First-principles data

Q: What does HSE give for a (11-20) slab of RbGeSbBr6 [#149] (slab thickness = 10.8 Å) (remark: doubtful: it includes the strain energy of another functional's geometry)?
A: The surface energy σ is 0.08 J/m2.

Q: What does GGA-PBEsol give for a (100) slab of Rb2MgCl2Br2 [#139] (slab thickness = 7.5 Å)?
A: The surface energy σ is 0.22 J/m2.

Task: estimate the SOGGA result for a (110) slab of Fe2PtAl3 [#123] (slab thickness = 8.2 Å) (remark: doubtful: it includes the strain energy of another functional's geometry).
Answer: surface energy σ 2.16 J/m2

Q: What does r²SCAN give for a (100) slab of K2NiF4-type Ba2ZrO4 (slab thickness = 10.4 Å)?
A: The surface energy σ is 0.98 J/m2.

Q: What does GGA-PBEsol give for a (11-20) slab of HgZn2S2Se [#156] (slab thickness = 4.0 Å)?
A: The surface energy σ is 0.28 J/m2.

Task: estimate the PET-MAD-S 1.6 (machine-learned potential) result for a (110) slab of Hf5RuRh4 [#123] (slab thickness = 9.3 Å).
Answer: surface energy σ 1.83 J/m2

Task: estimate the HSE result for a (11-20) slab of LiBeAs [#186] (slab thickness = 3.8 Å).
Answer: surface energy σ 0.76 J/m2

Task: estimate the HSE result for the (10-10) surface of Zr3Co2Cu3 [P-62m] (11.3 Å film) (remark: doubtful: it includes the strain energy of another functional's geometry).
Answer: surface energy σ 2.15 J/m2

Task: estimate the BEEF-vdW result for the (0001) surface of FeCo4 [R-3m] (12.0 Å film) (remark: doubtful: it includes the strain energy of another functional's geometry).
Answer: surface energy σ 2.55 J/m2

Q: What does GGA-PBEsol give for a (010) slab of IrGeP [#31] (slab thickness = 10.8 Å)?
A: The surface energy σ is 2.28 J/m2.

Task: estimate the r²SCAN result for the (10-10) surface of BaV2CoO8 [P-3] (8.9 Å film) (remark: doubtful: the reference from which the result counts may be unsound).
Answer: surface energy σ 0.57 J/m2

Task: estimate the PET-MAD-S 1.6 (machine-learned potential) result for a (101) slab of Ca4InSb [#123] (slab thickness = 8.6 Å).
Answer: surface energy σ 0.53 J/m2